Computed values

the tetragonal (P42/nmc) phase of Hf0.5Zr0.5O2 doped with Ca on 6.25% of cation sites, with 3.12% of the O sites vacant for charge compensation (in-plane lattice fixed to the polar phase's (001) plane at -2% biaxial strain, most stable orientation of this phase, one Hf15Zr15Ca2O62 special quasirandom structure) was studied in r2SCAN+rVV10 (remark: the tetragonal cell is distorted, and is tetragonal only on average), where its mean Bader charge of Ca equals 1.60 e, its mean Bader charge of Hf equals 2.72 e, its mean Bader charge of Zr equals 2.69 e and its mean Bader charge of O equals -1.36 e.

Within r2SCAN+rVV10 on r2SCAN geometries, (111) cleavage through a layer of substitutional Zn on Cu sites in cubic copper (#225) (Zn areal density 4.52 nm⁻², i.e. 1 per 4 in-plane primitive cells, uncharged cell, interlayer spacing 2.06 Å at the cut) (remark: not checked against measurements) is found to have a relaxed work of separation (both faces together) of 3.51 J/m².

a single Sn atom inserted into an amorphous SiN:H network with 20 at.% H (net charge 0, mean of per-cell minimum-energy sites) was studied in r2SCAN+rVV10 on r2SCAN geometries (remark: not checked against measurements; the glass is a bond-switching model; the guest binds to a flaw of the glass in some cells), where its solution energy (against bulk Sn) equals 1.32 eV and its solution energy (against a free Sn atom) equals -2.07 eV.

Within GGA-PBEsol, a single aluminum atom adsorbed on the Al/Cu-terminated (20-1) facet of C2/m-structured CuAl (ideal cut, cell with β = 125°) (remark: not checked against measurements; another, rearranged cut of this plane is lower; this ideal face wouldn't be stable in equilibrium) is found to have an effective formation energy (against the bulk, stoichiometric crystal at 300 °C) of -0.25 eV.

Within LC-ωPBE-D3(BJ)/SMD//B3LYP-D4, the formation of GeF3(SiH3) and H2 from HF and GeHF2(SiH3) in aqueous solution (1 mol dm⁻³ in pure water, undissociated forms, no explicit solvent) (remark: checked against only a few measurements; the continuum hydrates HF too weakly) is found to have a Gibbs energy of reaction at 25 °C of -36.8 kJ/mol.

H interstitial near the amorphous HfO2/amorphous InGaZnO4 interface (on the a-InGaZnO4 side, 1.0 Å from interface 2, bonds: 1 O at charge +1, 1 Hf and 1 In at charge -1, Fermi level at the valence band maximum of a-InGaZnO4, chemical potential from H2 molecules) was studied in HISS (remark: one site in one model; includes a wider rearrangement of the stack; not checked against measurements), where its formation energy (charge -1) equals 4.80 eV.

CHCHC(O)CHCHCCH adsorbed on the Mo(110) surface was studied in rev-vdW-DF2, where its shortest bond from adsorbate C to surface Mo equals 2.15 Å, its shortest bond from adsorbate O to surface Mo equals 2.09 Å, its longest C-C bond length within the adsorbate equals 1.49 Å and its C-O bond length within the adsorbate equals 1.38 Å.

A Cl atom (in Cl2Si; bonded to Si, and to Rh of the surface; one of 2 alike) of reacted Si2Cl6 (split into 2 × Cl2Si (on Rh) and 2 × Cl (on Rh)) on bare Rh(111) (coverage 1.01 per nm²) was studied in r2SCAN on r2SCAN+rVV10 geometries (remark: other products may be lower), where its Bader charge of Cl (ground state) equals -0.66 e, its Bader charge of Cl (with the core hole, counting its charge) equals -0.07 e, its adsorbate's gain of Bader electrons with the core hole (which overstates the charge transfer) equals 0.84 and its range of the initial-state Cl 2p3/2 shifts over the like atoms (highest less lowest) equals 0.08 eV.